First-principles data

Formula; Case; Theory; Remark; Result
alpha-Al2O3; yttrium-on-aluminum substitution next to an yttrium-on-aluminum substitution, charge +2, spin 1, about C1 symmetry, nucleus: O with 2 Al at 1.86 to 1.95 Å and 2 Y at 2.13 to 2.25 Å, 6.0 Å from the atom with the most spin; DD-PBE0 on HSE06 geometries; -; "isotropic ¹⁷O HFCC -30.4 MHz; ¹⁷O dipolar hyperfine coupling T (A∥ = a_iso + 2T) -23.0 MHz; oxygen-17 quadrupole coupling constant (QCC) -4.50 MHz; net unpaired spin inside the atomic Voronoi polyhedron 0.271 electrons"
reaction of MoO2(CH3O)Cl with CH3OH to form MoO2(CH3O)2 and HCl in the gas phase; -; transition-state theory with Eckart tunneling on PW6B95-D3(BJ)//ωB97X-D3(BJ); the same calculation in ωB97M-V missed its lab check on rates; "log10 of the high-pressure-limit rate constant (cm³ molecule⁻¹ s⁻¹) at 100 °C -19.2; log10 of the high-pressure-limit rate constant (cm³ molecule⁻¹ s⁻¹) at 200 °C -18.3; log10 of the high-pressure-limit rate constant (cm³ molecule⁻¹ s⁻¹) at 300 °C -17.6; log10 of the high-pressure-limit rate constant (cm³ molecule⁻¹ s⁻¹) at 400 °C -17.1"